DFT results

## neutral In atom interacting with a neutral La atom in vacuum, most stable electronic state found within the spin-unrestricted approach
scalar-relativistic r2SCAN results
S² expectation value at an internuclear distance of 2.4 Å: 2.03
S² expectation value at an internuclear distance of 2.6 Å: 6.01
S² expectation value at an internuclear distance of 2.8 Å: 6.01

## neutral Nb atom interacting with a neutral Sn atom in vacuum, most stable electronic state found within the spin-unrestricted approach
scalar-relativistic r2SCAN results
S² expectation value at an internuclear distance of 0.35 Å: 3.76
S² expectation value at an internuclear distance of 0.4 Å: 3.77
S² expectation value at an internuclear distance of 0.45 Å: 3.78
S² expectation value at an internuclear distance of 0.5 Å: 15.77
S² expectation value at an internuclear distance of 0.6 Å: 0.78
S² expectation value at an internuclear distance of 0.7 Å: 0.77

## an isolated pair of neutral Ni and Cu atoms, lowest electronic state found, spin-unrestricted
scalar-relativistic r2SCAN results
S² expectation value at an internuclear distance of 0.25 Å: 3.76
S² expectation value at an internuclear distance of 0.3 Å: 0.75
S² expectation value at an internuclear distance of 0.35 Å: 0.75
S² expectation value at an internuclear distance of 0.4 Å: 0.76
S² expectation value at an internuclear distance of 0.45 Å: 0.76
S² expectation value at an internuclear distance of 0.5 Å: 0.76

## neutral O atom interacting with a neutral Pt atom in vacuum, most stable electronic state found within the spin-unrestricted approach
scalar-relativistic r2SCAN results
S² expectation value at an internuclear distance of 0.2 Å: 0.00
S² expectation value at an internuclear distance of 0.25 Å: 0.00
S² expectation value at an internuclear distance of 0.3 Å: 0.00
S² expectation value at an internuclear distance of 0.35 Å: 2.01
S² expectation value at an internuclear distance of 0.4 Å: 2.01
S² expectation value at an internuclear distance of 0.45 Å: 2.01

## neutral Se atom interacting with a neutral Te atom in vacuum, most stable electronic state found within the spin-unrestricted approach
scalar-relativistic r2SCAN results
S² expectation value at an internuclear distance of 1.3 Å: 2.01
S² expectation value at an internuclear distance of 1.4 Å: 2.01
S² expectation value at an internuclear distance of 1.5 Å: 2.01
S² expectation value at an internuclear distance of 1.6 Å: 2.01
S² expectation value at an internuclear distance of 1.8 Å: 2.01
S² expectation value at an internuclear distance of 2 Å: 2.01

## neutral Ar atom interacting with a neutral In atom in vacuum, most stable electronic state found within the spin-unrestricted approach
scalar-relativistic r2SCAN results
S² expectation value at an internuclear distance of 1.2 Å: 0.76
S² expectation value at an internuclear distance of 1.3 Å: 0.76
S² expectation value at an internuclear distance of 1.4 Å: 0.76
S² expectation value at an internuclear distance of 1.5 Å: 0.76
S² expectation value at an internuclear distance of 1.6 Å: 0.76
S² expectation value at an internuclear distance of 1.8 Å: 0.76

## an isolated pair of neutral Kr and Os atoms, lowest electronic state found, spin-unrestricted
scalar-relativistic r2SCAN results
S² expectation value at an internuclear distance of 1.4 Å: 2.01
S² expectation value at an internuclear distance of 1.5 Å: 2.02
S² expectation value at an internuclear distance of 1.6 Å: 2.02
S² expectation value at an internuclear distance of 1.8 Å: 2.01
S² expectation value at an internuclear distance of 2 Å: 2.14
S² expectation value at an internuclear distance of 2.2 Å: 6.01

## neutral Sb atom interacting with a neutral Hg atom in vacuum, most stable electronic state found within the spin-unrestricted approach
scalar-relativistic r2SCAN results
S² expectation value at an internuclear distance of 0.4 Å: 0.77
S² expectation value at an internuclear distance of 0.45 Å: 0.76
S² expectation value at an internuclear distance of 0.5 Å: 0.76
S² expectation value at an internuclear distance of 0.6 Å: 3.76
S² expectation value at an internuclear distance of 0.7 Å: 0.76
S² expectation value at an internuclear distance of 0.8 Å: 0.75

## neutral Ru atom interacting with a neutral Hg atom in vacuum, most stable electronic state found within the spin-unrestricted approach
scalar-relativistic r2SCAN results
S² expectation value at an internuclear distance of 0.9 Å: 2.01
S² expectation value at an internuclear distance of 1 Å: 2.02
S² expectation value at an internuclear distance of 1.1 Å: 2.06
S² expectation value at an internuclear distance of 1.2 Å: 2.19
S² expectation value at an internuclear distance of 1.3 Å: 2.24
S² expectation value at an internuclear distance of 1.4 Å: 2.10

## neutral Y atom interacting with a neutral Cd atom in vacuum, most stable electronic state found within the spin-unrestricted approach
scalar-relativistic r2SCAN results
S² expectation value at an internuclear distance of 0.7 Å: 3.77
S² expectation value at an internuclear distance of 0.8 Å: 3.78
S² expectation value at an internuclear distance of 0.9 Å: 3.78
S² expectation value at an internuclear distance of 1 Å: 3.78
S² expectation value at an internuclear distance of 1.1 Å: 3.77
S² expectation value at an internuclear distance of 1.2 Å: 3.77

## neutral S atom interacting with a neutral Hg atom in vacuum, most stable electronic state found within the spin-unrestricted approach
scalar-relativistic r2SCAN results
S² expectation value at an internuclear distance of 0.3 Å: 0.00
S² expectation value at an internuclear distance of 0.35 Å: 0.00
S² expectation value at an internuclear distance of 0.4 Å: 0.00
S² expectation value at an internuclear distance of 0.45 Å: 0.00
S² expectation value at an internuclear distance of 0.5 Å: 0.00
S² expectation value at an internuclear distance of 0.6 Å: 0.30

## neutral Br atom interacting with a neutral Mo atom in vacuum, most stable electronic state found within the spin-unrestricted approach
scalar-relativistic r2SCAN results
S² expectation value at an internuclear distance of 0.7 Å: 0.76
S² expectation value at an internuclear distance of 0.8 Å: 3.76
S² expectation value at an internuclear distance of 0.9 Å: 3.76
S² expectation value at an internuclear distance of 1 Å: 3.76
S² expectation value at an internuclear distance of 1.1 Å: 0.75
S² expectation value at an internuclear distance of 1.2 Å: 0.75

## neutral Co atom interacting with a neutral Zr atom in vacuum, most stable electronic state found within the spin-unrestricted approach
scalar-relativistic r2SCAN results
S² expectation value at an internuclear distance of 0.6 Å: 3.76
S² expectation value at an internuclear distance of 0.7 Å: 0.80
S² expectation value at an internuclear distance of 0.8 Å: 0.79
S² expectation value at an internuclear distance of 0.9 Å: 0.81
S² expectation value at an internuclear distance of 1 Å: 0.87
S² expectation value at an internuclear distance of 1.1 Å: 0.96

## neutral Li atom interacting with a neutral Ta atom in vacuum, most stable electronic state found within the spin-unrestricted approach
scalar-relativistic r2SCAN results
S² expectation value at an internuclear distance of 1.5 Å: 0.00
S² expectation value at an internuclear distance of 1.6 Å: 6.17
S² expectation value at an internuclear distance of 1.8 Å: 6.09
S² expectation value at an internuclear distance of 2 Å: 6.06
S² expectation value at an internuclear distance of 2.2 Å: 6.06

## an isolated pair of neutral N and Sc atoms, lowest electronic state found, spin-unrestricted
scalar-relativistic r2SCAN results
S² expectation value at an internuclear distance of 0.1 Å: 2.00
S² expectation value at an internuclear distance of 0.125 Å: 1.00
S² expectation value at an internuclear distance of 0.15 Å: 1.00
S² expectation value at an internuclear distance of 0.2 Å: 1.00
S² expectation value at an internuclear distance of 0.25 Å: 1.00
S² expectation value at an internuclear distance of 0.3 Å: 1.00

## neutral In atom interacting with a neutral Au atom in vacuum, most stable electronic state found within the spin-unrestricted approach
scalar-relativistic r2SCAN results
S² expectation value at an internuclear distance of 0.4 Å: 0.00
S² expectation value at an internuclear distance of 0.45 Å: 0.00
S² expectation value at an internuclear distance of 0.5 Å: 2.01
S² expectation value at an internuclear distance of 0.6 Å: 1.00
S² expectation value at an internuclear distance of 0.7 Å: 2.01
S² expectation value at an internuclear distance of 0.8 Å: 2.01